Calculations on Al6Bi2C12Hf3NaZr6 (space group P-3m1) with r2SCAN yield a magnetic moment per atom of 0.00 μB/atom.
Calculations on B3O6Y (space group P6_3/mmc) with HSE06 yield a calculated electronic band gap of 5.78 eV.
With r2SCAN, we obtain for LiTaB3 (space group P6/mmm) a ρ of 6.98 g/cc, a cohesive energy per atom of 6.18 eV atom⁻¹ and a DOS at EF of 0.208 per eV per atom.
Calculations on the (0001) surface of ScCrV3MoO9 (space group P-3) with r2SCAN (remark: on (0001), next to O and V) yield a r2SCAN activation energy for H2 dissociation from the gas phase of 0.74 eV, a r2SCAN TS energy for H2 dissociation relative to the gas-phase molecule and clean surface of 0.74 eV and a r2SCAN dissociative adsorption energy of H2 (adjacent fragments) of 0.19 eV.
Calculations on B4C4Nb5Ta2 (space group Immm) with r2SCAN yield a ρ of 9.33 g/cc, a formation energy ΔEcp relative to the most competing phases of -1 meV atom⁻¹, a cohesive energy per atom of 7.65 eV atom⁻¹ and a DOS at EF of 0.19 per eV per atom.
With derived from HSE06, and from the study of a defect (r2SCAN, against HSE06's band edges), we obtain for an interstitial hydrogen atom in K2O4RbV (space group Pnma) a ΔEf(H⁺) for EF at the donor level of hydrogen of 2.06 eV.
Calculations on interstitial Ag in Li8Cd4InSn2SbTe16 (space group Pm) with r2SCAN+rVV10 (remark: with one Li atom pushed out of its site, may include the filling of a band) yield a binding energy for single-Ag insertion of 0.02 eV.
With r2SCAN+rVV10, we obtain for Ga2SbO5 (space group Cmcm) a compression modulus of 139 GPa.